DFT results

1. Co1 Si2 Sr1 [R$\bar{3}$m, rhombohedral]: r²SCAN with spin–orbit coupling orbital moment per Si atom (M ∥ c) 0.001 μ_B, orbital moment per Co atom (M ∥ a) 0.056 μ_B, orbital moment per Si atom (M ∥ a) 0.003 μ_B
2. Fe3 Ni4 Rh1 [Pmma, orthorhombic]: r²SCAN with spin–orbit coupling orbital moment per Rh atom (M ∥ c) 0.052 μ_B, orbital moment per Rh atom (M ∥ a) 0.054 μ_B
3. B1 Co3 In1 [Pm$\bar{3}$m, cubic]: r²SCAN with spin–orbit coupling orbital moment per Co atom (M ∥ c) 0.028 μ_B, orbital moment per B atom (M ∥ c) -0.003 μ_B, orbital moment per B atom (M ∥ a) 0.001 μ_B
4. Cl6 Cr1 K1 Y1 [C2/c, monoclinic]: r²SCAN with spin–orbit coupling μ$_{orb}$ of Cr (spins ∥ b) -0.008 μ_B
5. CaFeSn3 [I4mm]: r²SCAN with spin–orbit coupling orbital moment per Fe atom (M ∥ c) 0.078 μ_B, orbital moment per Fe atom (M ∥ a) 0.083 μ_B
6. Se2 Te4 V3 [C2/m, monoclinic]: r²SCAN with spin–orbit coupling μ$_{orb}$ of Se (spins ∥ b) 0.006 μ_B
7. Fe8 La1 V4 [I4/mmm, tetragonal]: r²SCAN with spin–orbit coupling orbital moment per La atom (M ∥ c) -0.014 μ_B, orbital moment per La atom (M ∥ a) -0.006 μ_B
8. TaFeRhGa [F-43m]: r²SCAN with spin–orbit coupling orbital moment per Rh atom (M ∥ c) 0.023 μ_B, orbital moment per Rh atom (M ∥ a) 0.007 μ_B